rev-vdW-DF2 gives Ge₄S₂SeTe (Pm) ((001) biaxial strain, ε = +2%) a largest Te–ligand distance in the first coordination shell of 3.367 Å and a relative change in the (001) interplanar spacing of -0.271 %.
r²SCAN predicts that beta-Ag2Te (P21/c) (-1.5% biaxial strain in the (001) plane) has a largest Te–ligand distance in the first coordination shell of 3.144 Å and a relative change in the (001) interplanar spacing of 1.609 %.
rev-vdW-DF2 predicts that WMo₃Te₈ (Pmm2) ([001] axis strained uniaxially by +2%) has a largest Te–ligand distance in the first coordination shell of 2.750 Å and an average strain perpendicular to the loading direction of -0.413 %.
rev-vdW-DF2 gives Mn₄SeTe₃ (Pmm2) a largest Te–ligand distance in the first coordination shell of 2.656 Å.
DFT-LDA gives In₄TeSe₂S (Fmm2) ((001) biaxial strain, ε = -1.5%) a largest Te–ligand distance in the first coordination shell of 2.788 Å and a relative change in the (001) interplanar spacing of 1.142 %.
r²SCAN+rVV10 predicts that orthorhombic germanium monotelluride has a largest Te–ligand distance in the first coordination shell of 3.159 Å.
r²SCAN predicts that In₂TeS (Fmmm) ((001) biaxial strain, ε = -1%) has a largest Te–ligand distance in the first coordination shell of 2.806 Å and a relative change in the (001) interplanar spacing of 0.723 %.
rVV10 gives Ge₄STeSe₂ (Pm) ((001) biaxial strain, ε = -0.5%) a largest Te–ligand distance in the first coordination shell of 2.867 Å and a relative change in the (001) interplanar spacing of 0.315 %.
r²SCAN predicts that BiNbTe4 (Imma) (+1% biaxial strain in the (010) plane) has a largest Te–ligand distance in the first coordination shell of 3.409 Å and a relative change in the (010) interplanar spacing of -1.149 %.
r²SCAN predicts that Pb8Se7Te (C2/m) (+2% biaxial strain in the (100) plane) has a largest Te–ligand distance in the first coordination shell of 3.219 Å and a relative change in the (100) interplanar spacing of -2.082 %.
r²SCAN predicts that In2Sb2Se3Te3 (Imm2) (-3% uniaxial strain along [001]) has a largest Te–ligand distance in the first coordination shell of 3.273 Å and an average strain perpendicular to the loading direction of 0.986 %.
GGA-PBE gives Rb₂Pd₃Te₄ (Fddd) ([100] axis strained uniaxially by +1%) a largest Te–ligand distance in the first coordination shell of 2.656 Å and an average strain perpendicular to the loading direction of -0.405 %.
r²SCAN gives BeSnCTe (I212121) a largest Te–ligand distance in the first coordination shell of 2.758 Å.
r²SCAN+rVV10 gives In₄S₃Te₃ (C2/m) ((100) biaxial strain, ε = +1%) a largest Te–ligand distance in the first coordination shell of 3.115 Å and a relative change in the (100) interplanar spacing of -1.048 %.
PBE+D3(BJ) gives Mo₄S₃Se₃Te₂ (Pm) ((001) biaxial strain, ε = -2%) a largest Te–ligand distance in the first coordination shell of 2.705 Å and a relative change in the (001) interplanar spacing of 0.866 %.
GGA-PBE gives Cd5HgTe6 (C2/m) (at 3 GPa) a largest Te–ligand distance in the first coordination shell of 3.060 Å and a ΔV/V_0 of -8.508 %.
GGA-PBEsol predicts that InCuOTe (Pmm2) has a largest Te–ligand distance in the first coordination shell of 2.800 Å.
GGA-PBEsol gives ScCuOTe (Pmm2) ((001) biaxial strain, ε = +3%) a largest Te–ligand distance in the first coordination shell of 2.566 Å and a relative change in the (001) interplanar spacing of -2.799 %.
PBE+D3(BJ) predicts that Bi4Se3Te3 (Pm) (+0.5% biaxial strain in the (001) plane) has a largest Te–ligand distance in the first coordination shell of 3.323 Å and a relative change in the (001) interplanar spacing of -0.588 %.
PBE+D3(BJ) gives W₄Se₅Te₃ (Cm) ([001] axis strained uniaxially by -0.75%) a largest Te–ligand distance in the first coordination shell of 2.719 Å and an average strain perpendicular to the loading direction of 0.126 %.
GGA-PBE gives TeMoO6 (Pmm2) (at 6 GPa) a largest Te–ligand distance in the first coordination shell of 1.916 Å and a ΔV/V_0 of -3.689 %.
GGA-PBEsol gives SnGe₄Te₅ (Cm) ([100] axis strained uniaxially by +1.2%) a largest Te–ligand distance in the first coordination shell of 3.241 Å and an average strain perpendicular to the loading direction of -0.249 %.
GGA-PBE predicts that Ru₂CTe (Pmn2₁) ((001) biaxial strain, ε = -0.8%) has a largest Te–ligand distance in the first coordination shell of 3.052 Å and a relative change in the (001) interplanar spacing of 1.068 %.
rev-vdW-DF2 predicts that iron(II) telluride (Cmme) ((001) biaxial strain, ε = -1.2%) has a largest Te–ligand distance in the first coordination shell of 2.530 Å and a relative change in the (001) interplanar spacing of 0.937 %.